Simulation summary

At the r2SCAN meta-GGA level, CrKS [P4/nmm, #129] shows an average volume per atom of 22.1 A^3/atom.
At the r2SCAN meta-GGA level, PbAg2O2 [C2/c, #15] shows a magnetization M of 0.00 μ_B/atom.